Simulation summary

Crystal  Symmetry  System  Theory  Remark  Result
Si(001)-2×1 with all other surface sites capped by H  -  band of the twist of GeH2 bonded to Ge and Si (mixed with the wag of GeH2 bonded to Ge and Si; one mode per cell) at the reacting site after the step Ge2H6(g) → Ge2H5* + H* (at the two atoms of one dimer (bare Si and bare Si)), 2.4 nm² cell  r²SCAN+rVV10  not checked against measurements; the product may have lower forms  IR intensity per cell from the dynamic dipole normal to the surface 23 km/mol
isolated Fe adatom on Rh(111)  -  unreacted with the surface  GGA-PBEsol  the same calculation in r2SCAN+rVV10 missed its lab check  binding energy relative to the free atom (positive = bound) 4.69 eV
gas-phase dissociative electron attachment e⁻ + PMe2(OSiMe3) → PMe(OSiMe3)⁻ + CH3  -  -  CCSD(T)//ωB97X-D3(BJ)  not checked against measurements  Eth (thermochemical, 0 K) 2.39 eV
(01-12)-oriented tungsten carbide surface  P-6m2, no. 187  WC-type structure, 16.1 Å slab, with a stepped cut in a cell of 5.79 × 5.82 Å, on one of the slab's two faces, for the C atom 0.56 Å below the outermost atom  r2SCAN meta-GGA  r2SCAN probably overstates the clean faces' magnetism  net Bader charge -1.40 e; minimum C-W distance 2.06 angstrom
clean c(4×4)α-reconstructed GaAs(001) surface  -  reaction As4(g) → As4* (adsorption of a growth species), 1.28 nm² cell  RPBE//r²SCAN+rVV10  not checked against measurements  ΔE_ads (negative when energetically favorable) 0.08 eV
adsorbed O3 on a bare monoclinic ZrO2 (001) surface  -  coverage 0.93 per nm², reacted: split into O2 (on Zr) and O (on O and Zr), 1 O-O bond opened  HSE06-D3//r²SCAN+rVV10  the surface is metastable, as it has a lower form; other products may be lower  adsorption energy of the reacted state relative to the gas-phase molecule (negative if exothermic) -2.28 eV
substitutional Mg on an Hf site near the amorphous HfO2/amorphous InGaZn4O7 interface  -  0.7 Å into the amorphous HfO2 from interface 1, at a site bonded to 5 O  HISS  one site in one model; a metastable level in HSE06; not converged with the cell's size; the same calculation in HSE06 missed its lab check  -1/-2 CTL referenced to the VBM of amorphous InGaZn4O7 1.92 eV
wet-etch reaction in which aqueous OH⁻ breaks the Si-Si bond of silicon modeled as a SiH(SiH3)2-SiH3 cluster  -  6 further explicit waters, etchant at 1 mol/L, associative path  r²SCAN-D4/SMD//B3LYP-D4  this method missed its lab check  ΔG of the reactant complex vs. separated reactants (25 °C) 29.6 kJ mol⁻¹; relative Gibbs energy of TS1 (Si-O formation, 25 °C, separated reactants taken as zero) 52.4 kJ mol⁻¹; G(first intermediate, adduct) − G(separated reactants) at 25 °C 35.7 kJ mol⁻¹; ΔG‡ of TS2 (Si–Si scission, 25 °C) measured from the separated reactants 68.6 kJ mol⁻¹; relative free energy of the bond-cleaved second intermediate bearing a new group on its center (25 °C, sum of isolated reactants set to zero) 51.0 kJ mol⁻¹; free energy of the third activated complex (H transfer) relative to the sum of the individual reactant free energies at 25 °C 43.3 kJ mol⁻¹
interstitial O near the orthorhombic Hf0.5Zr0.5O2(100)/amorphous Al2O3 interface  -  0.6 Å into the orthorhombic Hf0.5Zr0.5O2 from interface 1, bonded to 1 Al + 1 Hf + 1 O + 1 Zr at charge +2, bonded to 1 Al + 1 Hf + 1 Zr at charge -2  HISS  one site in one model; a metastable level in HSE06; the same calculation in HSE06 missed its lab check  ε(+1/0) − E_VBM (orthorhombic Hf0.5Zr0.5O2) 1.35 eV
gallium nitride  -  substitutional manganese impurity at the gallium site complexed with a substitutional cadmium impurity at the gallium site, charge +1, spin 1, about Cs symmetry  DD-PBE0 on HSE06 geometries  -  combined contribution of all cadmium atoms to the net spin magnetisation 0.01 electrons; combined contribution of all gallium atoms to the net spin magnetisation 0.10 electrons; combined contribution of all manganese atoms to the net spin magnetisation 2.06 electrons; combined contribution of all nitrogen atoms to the net spin magnetisation -0.17 electrons
cobalt aluminide  Pm-3m, no. 221  in uniaxial strain normal to (111), lateral lattice held  r2SCAN meta-GGA  run without spin, though a magnetic state lies lower at the highest stress  d(Co–Al) of the most stretched bond at tensile strain ε = 0% 2.442 angstrom; d(Co–Al) of the most stretched bond at tensile strain ε = 1.2% 2.471 angstrom; d(Co–Al) of the most stretched bond at tensile strain ε = 3% 2.515 angstrom; d(Co–Al) of the most stretched bond at tensile strain ε = 6% 2.589 angstrom; d(Co–Al) of the most stretched bond at tensile strain ε = 9% 2.662 angstrom; d(Co–Al) of the most stretched bond at tensile strain ε = 12% 2.735 angstrom
OH-terminated m-HfO2(-111) (terminal OH: 2.3 nm⁻², bridging OH: 2.3 nm⁻²)  -  O atom (in C8H20N2OTa; bonded to H and Ta, and to Hf of the surface) of the adsorbed product of the step O-Ta(NtBu)(NEt2)2* + H2O → O-Ta(NtBu)(NEt2)(OH)* + HNEt2 (earlier: Ta(NtBu)(NEt2)3 binds at O-H and loses NEt2 as HNEt2), coverage 0.76 per nm²  r²SCAN ΔSCF on r²SCAN+rVV10 geometries  not checked against measurements; the product may have lower forms  O 1s binding energy shift relative to O bonded to 2 H in gas-phase H2O -2.72 eV; initial-state contribution to the oxygen 1s chemical shift from oxygen with 2 bonded hydrogen neighbours in H2O vapour 0.64 eV; screening term in ΔEB(O 1s) relative to O bound to 2 H in H2O(g) -3.36 eV